DFT results

zinc-blende BN, bromine diffusing interstitially, path: the lowest for long-range travel, charge -1 / HSE06 (remark: a rival form or path lies close; not checked against measurements) / minimum eigenvalue of ΔP_ij = P_ij(saddle) − ⟨P_ij(ground state)⟩, averaged over orientations, P being the elastic dipole tensor (positive for expansion) -16.7 eV / second-largest eigenvalue of the migration dipole tensor P_sad − ⟨P_gs⟩, ground state averaged over its orientations, positive sign for dilation -9.5 eV / maximum eigenvalue of the elastic dipole difference P_saddle − ⟨P_gs⟩, with ⟨ ⟩ the average over orientations (positive = expansive) 8.4 eV
rhombohedral perovskite LaAlO₃, ruthenium diffusing interstitially, path: the lowest for long-range travel, charge +1 / HSE06 (remark: rough, as the host's stress is far from linear; a rival form or path lies close; the supercell may bias an open shell's anisotropy; an unconfirmed saddle; depends on the cell's size; not checked against measurements) / minimum eigenvalue of ΔP_ij = P_ij(saddle) − ⟨P_ij(ground state)⟩, averaged over orientations, P being the elastic dipole tensor (positive for expansion) -8.3 eV / second-largest eigenvalue of the migration dipole tensor P_sad − ⟨P_gs⟩, ground state averaged over its orientations, positive sign for dilation 10.6 eV / maximum eigenvalue of the elastic dipole difference P_saddle − ⟨P_gs⟩, with ⟨ ⟩ the average over orientations (positive = expansive) 16.1 eV
HfO₂ (Pca2₁, #29), V_O-mediated S_O diffusion, path: the lowest for long-range travel along one line, charge 0 / r2SCAN (remark: a rival form or path lies close; not checked against measurements) / minimum eigenvalue of ΔP_ij = P_ij(saddle) − ⟨P_ij(ground state)⟩, averaged over orientations, P being the elastic dipole tensor (positive for expansion) 3.0 eV / second-largest eigenvalue of the migration dipole tensor P_sad − ⟨P_gs⟩, ground state averaged over its orientations, positive sign for dilation 18.6 eV / maximum eigenvalue of the elastic dipole difference P_saddle − ⟨P_gs⟩, with ⟨ ⟩ the average over orientations (positive = expansive) 24.7 eV
quartz-type GeO₂, hafnium diffusing interstitially, path: the lowest for long-range travel along one line, charge +4 / HSE06 (remark: a rival form or path lies close; not checked against measurements) / minimum eigenvalue of ΔP_ij = P_ij(saddle) − ⟨P_ij(ground state)⟩, averaged over orientations, P being the elastic dipole tensor (positive for expansion) -4.2 eV / second-largest eigenvalue of the migration dipole tensor P_sad − ⟨P_gs⟩, ground state averaged over its orientations, positive sign for dilation 2.0 eV / maximum eigenvalue of the elastic dipole difference P_saddle − ⟨P_gs⟩, with ⟨ ⟩ the average over orientations (positive = expansive) 6.6 eV
zinc-blende GaAs (F4̄3m, #216), V_Ga-mediated Fe_Ga diffusion, path: the lowest for long-range travel, charge -3 / DD-r2SCAN (remark: the same calculation in r2SCAN missed its lab check) / minimum eigenvalue of ΔP_ij = P_ij(saddle) − ⟨P_ij(ground state)⟩, averaged over orientations, P being the elastic dipole tensor (positive for expansion) -3.4 eV / second-largest eigenvalue of the migration dipole tensor P_sad − ⟨P_gs⟩, ground state averaged over its orientations, positive sign for dilation -2.2 eV / maximum eigenvalue of the elastic dipole difference P_saddle − ⟨P_gs⟩, with ⟨ ⟩ the average over orientations (positive = expansive) 4.7 eV